Simulation summary

ordered Cd0.5Zn0.5F2 (space group Cmmm), under uniaxial strain of -1% in the [100] direction; PET-OMAD-S+D3(BJ) (machine-learned potential); strain energy 0.442 meV per atom; uniaxial stress σ (positive in tension) -1.067 GPa
MoTe2, sheet, -1.5% biaxial strain in its plane; BLYP; theoretical band-gap energy 0.0 eV
InGaAl2N4 (space group P3m1); DFT (PBE); cell volume per atom 12 Å³/atom
La2CoAlO6 (space group P4/mmm); DFT (r2SCAN) (remark: doubtful: it includes the strain energy of another functional's geometry); formation energy per atom -3.0 eV per atom
ordered GeSe0.5Te0.5 (space group Cm), ordering with Cm symmetry, 39% of pairs unlike; DFT (LDA) (remark: doubtful: it includes the strain energy of another functional's geometry); formation energy per atom -0.1 eV per atom
BeZnSTe (space group Cm), +1.6% equibiaxial strain in (001); DFT (r2SCAN); maximum distance from S to its first-shell neighbors 2.387 angstrom; relative change in the (001) interplanar spacing -1.256 %
Ag3Cu2NiSn2 (space group R3m), under an applied pressure of 12 GPa; DFT (PBEsol); cell volume per atom 15 Å³/atom
ScGaO3 (space group P6_3/mmc); DFT (PBEsol); CBM effective mass 0.37 mₑ
ordered Cs0.8Rb0.2F (space group C2/m); rev-vdW-DF2 (remark: doubtful: it includes the strain energy of another functional's geometry); formation energy per atom -2.8 eV per atom
SiO2 (space group P1), +0.5% equibiaxial strain in (001); DFT (PBEsol); CBM effective mass 0.58 mₑ; vs experiment: SiO2 (amorphous): electron mass = 0.5 m_e (film, tunnelling effective mass, thermally grown thin oxide, Fowler-Nordheim tunnelling)
hcp Pd (space group P6_3/mmc); DFT (r2SCAN) (remark: without LO-TO splitting); maximum zone-center phonon frequency (no LO-TO splitting) 213 1/cm
CsCl-type ScCd; DFT (PBEsol); density 6.170 g/cm³; average nearest-neighbor distance ⟨dNN⟩ 3.019 angstrom; cell parameter a 3.486 angstrom; avg. NN distance at the Cd site (8 neighbors) 3.019 angstrom; vs experiment: a = 3.513 Å (CsCl type, 298 K)
MgCr2O4 (space group I41/amd), +3% biaxial strain in the (001) plane; mBJ; CBM effective mass 1.90 mₑ
rhombohedral NdOF, -1.5% equibiaxial strain in (0001); DFT (PBEsol); cell parameter a 3.852 angstrom; unit-cell parameter c 19.77 angstrom; density 7.029 g/cm³; average nearest-neighbor distance ⟨dNN⟩ 2.365 angstrom; minimum distance from O to its nearest neighbors 2.313 angstrom; maximum distance from O to its first-shell neighbors 2.336 angstrom; vs experiment: unstrained NdOF (phase not stated): density = 6.69 g/cm³; unstrained NdOF (β, rhombohedral, R-3m): a = 3.953, c = 19.702 Å
YGaN2 (space group R-3m); DFT (r2SCAN); CBM effective mass 0.43 mₑ
ScSbSeTe2 (space group R3m); PBE+D3(BJ); density 5.998 g/cm³; average nearest-neighbor distance ⟨dNN⟩ 2.858 angstrom; cell parameter a 4.056 angstrom; unit-cell parameter c 29.20 angstrom; avg. NN distance at the Sc site (6 neighbors) 2.827 angstrom
AlTaSe2Te2, free-standing 2D crystal, -1.5% uniaxial strain along the shortest lattice vector; DFT (PBE) (remark: doubtful); electron work function 4.8 eV
Ir2PtCuAl8 (space group C222); DFT (PBEsol); density of electronic states g(E) within roughly 0.4 eV on either side of the Fermi level 0.425 states/eV per atom
ordered ZnS0.625Se0.375 (space group P3m1), +2% equibiaxial strain in (0001); Stillinger-Weber (force field); strain energy 6.857 meV per atom; average of the two in-plane principal stresses (tension taken as positive) 2.618 GPa
MoIrSiGe (space group Pmm2), under an applied pressure of 9 GPa; DFT (r2SCAN); theoretical band-gap energy 0.0 eV
Cs2FCl (space group R-3m), (0001) in-plane biaxial strain of +2.4%, no out-of-plane cell relaxation; DFT (r2SCAN); average nearest-neighbor distance ⟨dNN⟩ 3.215 angstrom; minimum distance from Cl to its nearest neighbors 3.477 angstrom; maximum distance from Cl to its first-shell neighbors 3.477 angstrom
AlBSb2 (space group R3m); MACE-MPA-0 (machine-learned potential); lowest ω_opt(Γ) (< 0 if imaginary) 64.31 1/cm
Zr2PbSiO8 (space group I-4m2), under uniaxial strain of +1.6% in the [001] direction; DFT (PBEsol); strain energy 2.969 meV per atom; uniaxial stress σ (positive in tension) 4.787 GPa
TiSi (space group Cmmm), -2.4% uniaxial strain along [001]; DFT (PBE); density of electronic states g(E) within roughly 0.2 eV on either side of the Fermi level 0.621 states/eV per atom; average vF 4.303 10⁵ m/s; strain energy 4.365 meV per atom; uniaxial stress σ (positive in tension) -3.870 GPa